Al₂Ni [P3̄m1, no. 164] / r2SCAN (remark: doubtful) / mean Fermi velocity: 6.096 10⁵ m/s
La₃Mg [Pm3̄m, no. 221] / r2SCAN (remark: doubtful) / mean Fermi velocity: 3.673 10⁵ m/s
CsCl-type MgPd / PBEsol (remark: doubtful) / mean Fermi velocity: 6.106 10⁵ m/s
Cu₂Ni [I4/mmm, no. 139], biaxial ε_∥ = +1.6%, (001) plane / r2SCAN / mean Fermi velocity: 4.971 10⁵ m/s / energy relative to the unstrained cell: 2.173 meV/atom / mean in-plane stress, positive in tension: 1.740 GPa
hcp Hf [P63/mmc] / LDA (remark: doubtful) / mean Fermi velocity: 3.367 10⁵ m/s
Hg₃Sn [C2/m, no. 12] / PBE / mean Fermi velocity: 10.73 10⁵ m/s
NaCa [P4/mmm], on the lattice of SrCa / r2SCAN (remark: doubtful) / mean Fermi velocity: 6.093 10⁵ m/s
CsCl-type AgLi [Pm3̄m, no. 221] / r2SCAN (remark: doubtful) / mean Fermi velocity: 9.470 10⁵ m/s
ordered CeTe₀.₅S₀.₅ [P4/mmm, no. 123] / PBEsol / mean Fermi velocity: 1.000 10⁵ m/s / largest spin moment on one atom: 0.677 μB
NbCu [P63/mmc] / PBE / mean Fermi velocity: 2.631 10⁵ m/s / shear modulus (Hill average): 27.54 GPa / Young's modulus (Hill average): 77.84 GPa / elastic constant C11: 171.8 GPa / elastic constant C12: 155.0 GPa / elastic constant C13: 119.5 GPa
Ag₃Ni [P4/mmm, no. 123], uniaxial strain ε = -1.5% along [110] / revPBE / mean Fermi velocity: 5.427 10⁵ m/s
Al₂CuNi [P6̄m2, no. 187], fixed AgCuAl₂ cell / rSCAN (remark: doubtful) / mean Fermi velocity: 5.931 10⁵ m/s
Ir3In [Pm-3m] / AM05 (remark: doubtful) / mean Fermi velocity: 3.293 10⁵ m/s
LiMg [P4/mmm] / LDA (VWN) (remark: doubtful) / mean Fermi velocity: 9.022 10⁵ m/s
Co₂IrRh [P2/m, no. 10] / WC (remark: doubtful) / mean Fermi velocity: 2.343 10⁵ m/s
Mg2TlIn [F-43m] / PBE (remark: doubtful) / mean Fermi velocity: 9.707 10⁵ m/s
MoAl [Cmmm], +1.5% uniaxial strain along [100] / LDA (remark: doubtful) / mean Fermi velocity: 5.987 10⁵ m/s
rock-salt EuS, uniaxial strain ε = +1.6% along [111] / PBEsol / mean Fermi velocity: 1.475 10⁵ m/s / largest spin moment on one atom: 6.752 μB
NaSn₃ [Pm3̄m, no. 221], uniaxial strain ε = +1.2% along [001] / PBEsol (remark: doubtful) / mean Fermi velocity: 7.049 10⁵ m/s
L12 FeNi₃ [Pm3̄m, no. 221], uniaxial strain ε = +1% along [001] / optB88-vdW (remark: doubtful) / mean Fermi velocity: 2.947 10⁵ m/s
Ag₂AlCu [P3m1, no. 156], uniaxial strain ε = -1.6% along [112̄0] / PBE+D3 (remark: doubtful) / mean Fermi velocity: 9.414 10⁵ m/s
AgNiPt₂ [R3̄m, no. 166] / WC / mean Fermi velocity: 3.345 10⁵ m/s / spin polarisation near the Fermi level: -60.02 % / largest spin moment on one atom: 0.797 μB
rock-salt CdTe [Fm-3m], +1% biaxial strain in the (001) plane, other dimensions held / PBE / mean Fermi velocity: 4.789 10⁵ m/s / energy relative to the unstrained cell: 1.971 meV/atom / mean in-plane stress, positive in tension: 1.038 GPa
AlCo₂Ir [Immm, no. 71], uniaxial strain ε = -1.5% along [100] / LDA / mean Fermi velocity: 2.185 10⁵ m/s / spin polarisation near the Fermi level: -46.10 % / largest spin moment on one atom: 1.399 μB
P₂Zr [P6/mmm, no. 191] / PBE (remark: doubtful) / mean Fermi velocity: 6.573 10⁵ m/s
CoCuNiPt [Pmmm, no. 47] / TPSS (remark: doubtful) / mean Fermi velocity: 3.095 10⁵ m/s
LaTe [P6₃/mmc, no. 194] / SCAN (remark: doubtful) / mean Fermi velocity: 3.313 10⁵ m/s
HfMoN2 [P-6m2] / LDA (remark: doubtful) / mean Fermi velocity: 2.901 10⁵ m/s
ordered Si₀.₅Sn₀.₅ [R3̄m, no. 166] / PBE (remark: doubtful) / mean Fermi velocity: 4.707 10⁵ m/s
NZr [P6₃/mmc, no. 194], +2.25% shear deformation between [112̄0] and [0001] / LDA (remark: doubtful) / mean Fermi velocity: 4.698 10⁵ m/s
CoCuNiTi [P4mm, no. 99], fixed TiCoCuAl cell / PBEsol (remark: doubtful) / mean Fermi velocity: 1.991 10⁵ m/s
CsCl-type CuZr, biaxial ε_∥ = -1%, (111) plane / PBEsol / mean Fermi velocity: 3.012 10⁵ m/s / energy relative to the unstrained cell: 2.364 meV/atom / mean in-plane stress, positive in tension: -1.978 GPa